DFT results

Task: estimate the r²SCAN result for Na4B2O5 [C2/c, No. 15].
Answer: calculated Eg 4.55 eV

Task: estimate the HSE result for AgI2 [C2/m].
Answer: calculated Eg 1.83 eV

Q: What does r²SCAN give for MgCuAl [Imma, No. 74]?
A: The mass density is 4.09 g cm⁻³, the signed distance to the hull of all other phases (positive above) is 9 meV per atom, the cohesive energy Ec is 3.27 eV atom⁻¹ and the Fermi-level density of states is 0.19 per eV per atom.

Q: What does rev-vdW-DF2 give for beta-zirconium diiodide?
A: The calculated Eg is 0.20 eV.
Experimentally, it has a band gap of 0.1 eV (β (WTe2 type), approximate, electrical).

Q: What does r²SCAN give for scandium fluoride [P4/mbm, No. 127]?
A: The mass density is 2.61 g cm⁻³ and the cohesive energy Ec is 5.92 eV atom⁻¹.
In the lab, ScF3 (Pm-3m) shows a cohesive energy of 5.86 eV per atom (heats of formation). In the lab, ScF3 (rhombohedral) shows a density of 2.5 g/cm³.

Task: estimate the GGA-PBEsol result for Re2C [P63/mmc, No. 194].
Answer: E_f -0.12 eV atom⁻¹

Q: What does r²SCAN give for CdGeO3 perovskite [Pnma]?
A: The isotropic average of the lattice thermal conductivity tensor at 300 K without isotopic disorder (phonon Boltzmann equation, r2SCAN meta-GGA) is 7.10 W/m-K and the 4-phonon to total scattering rate ratio for heat-carrying modes (phonon BTE, r2SCAN, 300 K) is 7 %.

Task: estimate the r²SCAN result for NdScNi4 [F-43m].
Answer: V/N 14.6 Å³ per atom

Task: estimate the r2SCAN+rVV10, from the optical spectrum result for BaNiN [P42/mmc, No. 131].
Answer: Drude plasma frequency 3.46 eV

Task: estimate the HSE result for Ba2ZnTeO6 [Fm-3m, No. 225].
Answer: V/N 13.5 Å³ per atom

Task: estimate the r2SCAN+rVV10 result for dicesium disulfide [P63/mmc, No. 194].
Answer: E_f -1.15 eV atom⁻¹

Task: estimate the r2SCAN+rVV10 result for Li2InSn [P4/mmm, No. 123].
Answer: E_f -0.33 eV atom⁻¹